Calculated properties

bond scission of adsorbed CH$_{3}$CH$_{2}$C(O)CHCCHCHCH that gives CH$_{3}$CHC(O)CHCCHCHCH* and H* on ruthenium (0001) / rev-vdW-DF2 (remark: not checked against measurements) / reaction energy relative to isolated adsorbed species, without coadsorbate interactions: -0.59 eV